First-principles data

| formula | system | method | remark | molybdenum 3d5/2 electron binding energy below the Fermi level after calibration against a single experimental peak [eV] | Mo 3d5/2 core-level shift with respect to the substrate line [eV] | initial-state contribution to the substrate-referenced molybdenum 3d5/2 binding-energy shift [eV] | relaxation contribution to the Mo 3d5/2 chemical shift with respect to the substrate peak [eV] |
|---|---|---|---|---|---|---|---|
| bare Mo(110) | surface Mo atom (bonded to 10 Mo, and to Sn of the adsorbate; level with the adsorbate-free surface's top heavy atom) beside reacted SnCl4 (split into Sn (on Mo) and 4 × Cl (on Mo)), coverage 0.89 per nm² | r²SCAN ΔSCF on r²SCAN+rVV10 geometries | its lab check passed, but had no case like this; other products may be lower | 227.63 | -0.27 | -0.23 | -0.04 |